{"formula": "Mg2Pd5Th", "sg": "I4/mmm, #139", "xc": "r²SCAN", "calculated band gap [eV]": 0.00}
{"formula": "lithium orthothioborate", "sg": "Pnma, #62", "xc": "HSE", "calculated band gap [eV]": 4.11}
{"formula": "GeSc2Te4", "sg": "Fd-3m, #227", "xc": "DD-RSH-CAM with spin-orbit coupling", "calculated band gap [eV]": 0.75}
{"formula": "OsP16Sb16Sn15Zn16", "sg": "P1, #1", "xc": "HSE", "calculated band gap [eV]": 0.82}
{"formula": "Mg5ZnN4", "sg": "Pmmn", "xc": "HSE", "calculated band gap [eV]": 2.05}
{"formula": "AsNaO5Sn", "sg": "C2/c, #15", "xc": "HSE", "calculated band gap [eV]": 4.18}
{"formula": "As4Ga4HgS", "sg": "R3m, #160", "xc": "HSE", "calculated band gap [eV]": 1.08}
{"formula": "Al2Se6Zn3", "sg": "R3, #146", "xc": "HSE", "calculated band gap [eV]": 2.79}
{"formula": "Al12Pb", "sg": "I4/mmm, #139", "xc": "r²SCAN", "calculated band gap [eV]": 0.00}
{"formula": "LuO3Y", "sg": "P63/mmc, #194", "xc": "r2SCAN0", "calculated band gap [eV]": 5.86}
{"formula": "ordered Ba0.9375Sr0.0625Zr0.25Ti0.75O3", "sg": "R3m, #160", "xc": "HSE", "calculated band gap [eV]": 4.25}
{"formula": "CaO8Si3Zn", "sg": "P-1, #2", "xc": "HSE", "calculated band gap [eV]": 6.03}